{"compound": "hydrogenated a-Si containing 10 atomic percent hydrogen (represented by H12Si108)", "system": "reaction Si-H + NH3 → Si-NH2 + H2 of one molecule with one Si-H bond, at one 1.51 Å bond picked for a low product, with the attacked Si bonded to 1 H and 3 Si, and the leaving H to 1 Si, in the product", "method": "r2SCAN+rVV10", "remark": "a learned potential made the glass", "Bader charge of the attacked Si [e]": 0.76, "Bader charge of the molecule's N [e]": -1.58}
{"compound": "hydrogenated amorphous silicon carbide (SiC:H) with 42% H (modelled as Si40C44H60)", "system": "reaction Si-Si + HBr → Si-Br + H-Si of one molecule with one Si-Si bond, at one 2.39 Å bond picked for a low transition state, for a low product and as typical, with the attacked Si bonded to 2 C and 2 Si, and the leaving Si to 1 H, 2 C and 1 Si at angles of 98°, 116° and 116° to the bond, in the product", "method": "r2SCAN+rVV10", "remark": "the glass is a bond-switching model", "Bader charge of the attacked Si [e]": 1.82, "Bader charge of the leaving Si [e]": 2.72, "Bader charge of the molecule's Br [e]": -0.68, "Bader charge of the transferred H [e]": -0.68}